Computed values

At the collision-limit rate theory on CCSD(T)//ωB97X-D3(BJ) level, the gas-phase protolysis TaF5 + CH3SH → Ta(CH3S)F4 + HF (remark: the same calculation in ωB97M-V missed its lab check on rates; no saddle was found, and the real rate may be far lower) shows a log10 k_∞ at 100 °C (upper limit, k_∞ in cm³ molecule⁻¹ s⁻¹) of -18.4, a log10 k_∞ at 200 °C (upper limit, k_∞ in cm³ molecule⁻¹ s⁻¹) of -16.6, a log10 k_∞ at 300 °C (upper limit, k_∞ in cm³ molecule⁻¹ s⁻¹) of -15.4 and a log10 k_∞ at 400 °C (upper limit, k_∞ in cm³ molecule⁻¹ s⁻¹) of -14.5. According to collision-limit rate theory on ωB97M-V//ωB97X-D3(BJ), the gas-phase protolysis Ir(acac)(cod) + CH3CH(CH3)OH → Ir(CH3CH(CH3)O)(cod) + Hacac (Hacac: acetylacetone (enol), acac: acetylacetonate, cod: 1,5-cyclooctadiene) (remark: this method missed its lab check on rates; no saddle was found, and the real rate may be far lower) has a log10 k_∞ at 100 °C (upper limit, k_∞ in cm³ molecule⁻¹ s⁻¹) of -28.5, a log10 k_∞ at 200 °C (upper limit, k_∞ in cm³ molecule⁻¹ s⁻¹) of -24.4, a log10 k_∞ at 300 °C (upper limit, k_∞ in cm³ molecule⁻¹ s⁻¹) of -21.7 and a log10 k_∞ at 400 °C (upper limit, k_∞ in cm³ molecule⁻¹ s⁻¹) of -19.8. According to collision-limit rate theory on PBE0-D3(BJ)//ωB97X-D3(BJ), ScCl3 + CH3OH → Sc(CH3O)Cl2 + HCl (gas-phase protonolysis) (remark: the same calculation in ωB97M-V missed its lab check on rates; no saddle was found, and the real rate may be far lower; the pair may be trapped as a complex) has a log10 k_∞ at 100 °C (upper limit, k_∞ in cm³ molecule⁻¹ s⁻¹) of -11.4, a log10 k_∞ at 200 °C (upper limit, k_∞ in cm³ molecule⁻¹ s⁻¹) of -11.0, a log10 k_∞ at 300 °C (upper limit, k_∞ in cm³ molecule⁻¹ s⁻¹) of -10.8 and a log10 k_∞ at 400 °C (upper limit, k_∞ in cm³ molecule⁻¹ s⁻¹) of -10.6. According to collision-limit rate theory on PW6B95-D3(BJ)//ωB97X-D3(BJ), the vapor-phase conversion of CoCl2 and Zn(C2H5)2 into Co(C2H5)Cl and Zn(C2H5)Cl by exchange of ligands (remark: not checked against measurements; no saddle was found, and the real rate may be far lower; the pair may be trapped as a complex) has a log10 k_∞ at 100 °C (upper limit, k_∞ in cm³ molecule⁻¹ s⁻¹) of -9.6, a log10 k_∞ at 200 °C (upper limit, k_∞ in cm³ molecule⁻¹ s⁻¹) of -9.6, a log10 k_∞ at 300 °C (upper limit, k_∞ in cm³ molecule⁻¹ s⁻¹) of -9.5 and a log10 k_∞ at 400 °C (upper limit, k_∞ in cm³ molecule⁻¹ s⁻¹) of -9.5. According to collision-limit rate theory on PW6B95-D3(BJ)//ωB97X-D3(BJ), the gas-phase ligand exchange Sc(CH3)2Br + Al(CH3)3 → Sc(CH3)3 + Al(CH3)2Br (remark: not checked against measurements; no saddle was found, and the real rate may be far lower; the pair may be trapped as a complex) has a log10 k_∞ at 100 °C (upper limit, k_∞ in cm³ molecule⁻¹ s⁻¹) of -18.6, a log10 k_∞ at 200 °C (upper limit, k_∞ in cm³ molecule⁻¹ s⁻¹) of -16.5, a log10 k_∞ at 300 °C (upper limit, k_∞ in cm³ molecule⁻¹ s⁻¹) of -15.1 and a log10 k_∞ at 400 °C (upper limit, k_∞ in cm³ molecule⁻¹ s⁻¹) of -14.0. At the collision-limit rate theory on PW6B95-D3(BJ)//ωB97X-D3(BJ) level, the gas-phase ligand exchange AlF3 + SnCl4 → AlClF2 + SnCl3F (remark: not checked against measurements; no saddle was found, and the real rate may be far lower) shows a log10 k_∞ at 100 °C (upper limit, k_∞ in cm³ molecule⁻¹ s⁻¹) of -16.0, a log10 k_∞ at 200 °C (upper limit, k_∞ in cm³ molecule⁻¹ s⁻¹) of -14.3, a log10 k_∞ at 300 °C (upper limit, k_∞ in cm³ molecule⁻¹ s⁻¹) of -13.2 and a log10 k_∞ at 400 °C (upper limit, k_∞ in cm³ molecule⁻¹ s⁻¹) of -12.4. According to collision-limit rate theory on PBE0-D3(BJ)//ωB97X-D3(BJ), the vapor-phase conversion of ZrHF3 and AlH3 into ZrH2F2 and AlH2F by exchange of ligands (remark: not checked against measurements; no saddle was found, and the real rate may be far lower; the pair may be trapped as a complex) has a log10 k_∞ at 100 °C (upper limit, k_∞ in cm³ molecule⁻¹ s⁻¹) of -15.3, a log10 k_∞ at 200 °C (upper limit, k_∞ in cm³ molecule⁻¹ s⁻¹) of -13.8, a log10 k_∞ at 300 °C (upper limit, k_∞ in cm³ molecule⁻¹ s⁻¹) of -12.9 and a log10 k_∞ at 400 °C (upper limit, k_∞ in cm³ molecule⁻¹ s⁻¹) of -12.2. According to collision theory for hard spheres 5 Å across, the gas-phase oxidative addition RhCp + SiHCl3 → RhH(SiCl3)Cp (remark: not checked against measurements; no saddle was found, and the real rate may be far lower; needs a change of spin, so may be far slower; may be far slower at low pressure) has a log10 of the upper-bound rate coefficient in cm³/(molecule·s) at the high-pressure limit (HPL) for the singlet route at 100 °C of -9.6, a log10 of the upper-bound rate coefficient in cm³/(molecule·s) at the high-pressure limit (HPL) for the singlet route at 200 °C of -9.5, a log10 of the upper-bound rate coefficient in cm³/(molecule·s) at the high-pressure limit (HPL) for the singlet route at 300 °C of -9.5 and a log10 of the upper-bound rate coefficient in cm³/(molecule·s) at the high-pressure limit (HPL) for the singlet route at 400 °C of -9.5. At the collision-limit rate theory on r2SCAN-D4//ωB97X-D3(BJ) level, Al(NH2)F2 + NH3 → Al(NH2)2F + HF (gas-phase protonolysis) (remark: the same calculation in ωB97M-V missed its lab check on rates; no saddle was found, and the real rate may be far lower; the pair may be trapped as a complex) shows a log10 k_∞ at 100 °C (upper limit, k_∞ in cm³ molecule⁻¹ s⁻¹) of -22.6, a log10 k_∞ at 200 °C (upper limit, k_∞ in cm³ molecule⁻¹ s⁻¹) of -19.7, a log10 k_∞ at 300 °C (upper limit, k_∞ in cm³ molecule⁻¹ s⁻¹) of -17.8 and a log10 k_∞ at 400 °C (upper limit, k_∞ in cm³ molecule⁻¹ s⁻¹) of -16.4. At the collision theory for hard spheres 5 Å across level, RuF5 + SiF2 → Ru(SiF3)F4 (insertion, gas phase) (remark: not checked against measurements; no saddle was found, and the real rate may be far lower; may be far slower at low pressure) shows a log10 k_∞ at 100 °C (upper limit, k_∞ in cm³ molecule⁻¹ s⁻¹) of -9.5, a log10 k_∞ at 200 °C (upper limit, k_∞ in cm³ molecule⁻¹ s⁻¹) of -9.5, a log10 k_∞ at 300 °C (upper limit, k_∞ in cm³ molecule⁻¹ s⁻¹) of -9.4 and a log10 k_∞ at 400 °C (upper limit, k_∞ in cm³ molecule⁻¹ s⁻¹) of -9.4. At the collision-limit rate theory on CCSD(T)//ωB97X-D3(BJ) level, the formation of Al(CH3)2 and GeH3Cl from Al(CH3)2Cl and GeH3 via gas-phase abstraction (remark: this method's rates of abstraction were about tenfold off measurements; no saddle was found, and the real rate may be far lower) shows a log10 k_∞ at 100 °C (upper limit, k_∞ in cm³ molecule⁻¹ s⁻¹) of -24.7, a log10 k_∞ at 200 °C (upper limit, k_∞ in cm³ molecule⁻¹ s⁻¹) of -21.4, a log10 k_∞ at 300 °C (upper limit, k_∞ in cm³ molecule⁻¹ s⁻¹) of -19.3 and a log10 k_∞ at 400 °C (upper limit, k_∞ in cm³ molecule⁻¹ s⁻¹) of -17.8. According to collision-limit rate theory on PBE0-D3(BJ)//ωB97X-D3(BJ), the gas-phase ligand exchange HfF4 + Ga(CH3)3 → Hf(CH3)F3 + Ga(CH3)2F (remark: not checked against measurements; no saddle was found, and the real rate may be far lower) has a log10 k_∞ at 100 °C (upper limit, k_∞ in cm³ molecule⁻¹ s⁻¹) of -19.7, a log10 k_∞ at 200 °C (upper limit, k_∞ in cm³ molecule⁻¹ s⁻¹) of -17.2, a log10 k_∞ at 300 °C (upper limit, k_∞ in cm³ molecule⁻¹ s⁻¹) of -15.6 and a log10 k_∞ at 400 °C (upper limit, k_∞ in cm³ molecule⁻¹ s⁻¹) of -14.5. According to collision-limit rate theory on r2SCAN-D4//ωB97X-D3(BJ), the gas-phase oxidative addition Pt(CH3)2(CO) + SiH2Cl2 → PtH(SiHCl2)(CH3)2(CO) (remark: the same calculation in ωB97M-V missed its lab check on rates; no saddle was found, and the real rate may be far lower; may be far slower at low pressure; the bond is only partly broken in the product) has a log10 k_∞ at 100 °C (upper limit, k_∞ in cm³ molecule⁻¹ s⁻¹) of -9.6, a log10 k_∞ at 200 °C (upper limit, k_∞ in cm³ molecule⁻¹ s⁻¹) of -9.5, a log10 k_∞ at 300 °C (upper limit, k_∞ in cm³ molecule⁻¹ s⁻¹) of -9.5 and a log10 k_∞ at 400 °C (upper limit, k_∞ in cm³ molecule⁻¹ s⁻¹) of -9.5.